DFT results

Calculations on Cu15Si4 [I-43d] with DFT (r2SCAN) yield an Ep,mid/Ep,max of the three principal plasma energies of 1, a fraction of incident solar radiation absorbed by a flat surface of 34 %, a visible light transmission (VLT) at 200 nm film thickness of 0.00 %, a −Re(ε)/Im(ε) at a wavelength of 555 nm of 0.23, a spectral reflectance at 555 nm of 55 % and a polarization-dependent reflectance difference (555 nm) of 0 points.
With Boltzmann equation in r²SCAN+rVV10, with Ag's mass set to 63.5, we obtain for ordered AgIn0.5Ga0.5Te2 [I-4, No. 82] (temperature: 300, mass of: Ag, mass: 63.5) a r2SCAN Boltzmann-transport lattice thermal conductivity κ_lat at room temperature, averaged over x, y and z, with the mass of one element artificially changed of 1.84 W/(m·K), a phonon thermal conductivity κph in the highest-κ direction at room temperature, from the Boltzmann equation with r2SCAN and a modified mass for one element of 1.89 W/(m·K), a κ_lat along the lowest-conductivity axis (T = 300 K, BTE, r²SCAN, mass of one atomic species changed) of 1.74 W/(m·K), a lattice thermal conductivity anisotropy κ_max/κ_min at room temperature with one element's mass changed (BTE, r2SCAN) of 1.08, a r2SCAN BTE isotope-pure κph at room temperature, averaged over directions, with one element assigned a different mass of 1.85 W/(m·K) and a mean relative phonon linewidth at room temperature (BTE, r2SCAN, one element's mass changed) of 3.48 %.
Calculations on Fe9O10 [P-1] with r²SCAN+U with independent particles and r²SCAN+U's gap yield a difference in optical absorption threshold between polarizations of 1.16 eV, an electronic contribution to the relative permittivity at the independent-particle level of 5.75, an absorption coefficient at 589 nm of 2.16 per μm and a theoretical maximum solar cell efficiency for a film 50 nm thick of 11.4 %.
With DFT (r2SCAN), we obtain for Ga2 Te3 [Imm2, No. 44] a modulus of rigidity (G) of 17 GPa and a Young's modulus E of 42 GPa.
Calculations on ordered InTe0.5Se0.5 [R3m, No. 160] with DFT (r2SCAN) yield a calculated band-gap energy of 0.66 eV.
Calculations on Lu1 Na1 O2 [I4_1/amd, No. 141] (temperature: 300) with Boltzmann equation in PET-MAD, on a structure that the potential relaxed and DFT didn't yield a fractional contribution of the wave-like channel to κph at room temperature from the BTE using a machine-learning potential (MLP) of 4.75 %, a four-phonon scattering fraction for heat-carrying phonons at room temperature (BTE, MLIP) of 23.6 %, a phonon mean-free-path at a normalised accumulated thermal conductivity of 0.5 at room temperature (Peierls–Boltzmann equation, ML interatomic potential) of 107.8 nm, a κph(300 K) along a from Boltzmann transport with a machine-learned force field of 8.29 W/(m·K), a phononic thermal conductivity κph parallel to the crystallographic b axis at room temperature from the BTE with a machine learning potential (MLP) of 8.29 W/(m·K) and a lattice thermal conductivity along the c axis at room temperature (BTE, MLIP) of 7.10 W/(m·K).
Calculations on PbSb2O6-type CaSb2O6 with DFT (r2SCAN) yield a minimum vertical gap Eg,dir of the model's initial r²SCAN bands of 4.03 eV.
Calculations on Ca2 Cu6 La1 [Imma, No. 74] with DFT (r2SCAN) yield a calculated band-gap energy of 0.00 eV.
Calculations on brownmillerite Sr2In2O5 [Ima2] with ensemble Monte Carlo (on r²SCAN's valleys corrected by HSE06) yield an electron peak velocity v_peak of 2.03 10⁷ cm/s, a field required for 90% of maximum electron velocity of 350 kV/cm, a Monte Carlo electron mobility along the field of 130 cm² V⁻¹ s⁻¹, an electron ⟨E⟩ at 300 kV/cm of 0.148 eV, a mean electron velocity over the first 50 nm of travel (E = 300 kV/cm) of 1.604 10⁷ cm/s and an electron drift velocity at 300 kV/cm of 1.68 10⁷ cm/s.
With r²SCAN+U, we obtain for Cu3(PO4)2 [P-1] a formation enthalpy of -1.77 eV/atom. Experiment gives it a formation enthalpy of -1.779 eV/atom (298 K).
With DFT (r2SCAN), we obtain for the ordered Mn5Ge1.5Si1.5 (11-22) surface [P-62m, No. 189] a surface energy γ of 1.47 J/m².
Calculations on CuNiS2 [Cmc21] with DFT (r2SCAN) yield a net magnetization of 0.00 μ_B/atom.